Simulation summary

According to r²SCAN, L10 MnPd (-0.75% uniaxial strain along [110]) has a strain averaged over the two transverse directions of 0.216 %. According to r²SCAN, ordered MgSe0.4Te0.6 (I-4m2) (+1.6% uniaxial strain along [001]) has an energy relative to the unstrained structure of 0.545 meV per atom and a tension-positive uniaxial stress of 0.368 GPa. At the GGA-PBEsol level, SnPbSi2CGe3 (Cm) shows a heat of formation of 0.36 eV atom⁻¹. At the HSE level, MnSeF (P3m1) (+1.5% shear strain between [11-20] and [1-100]) shows a density of states N(E) averaged over approximately E_F ± 0.2 eV of 0.203 states/eV per atom, an electron spin polarization in an energy window around E_F of 99.73 % and a largest local magnetic moment (spin contribution) of 4.165 μ_B.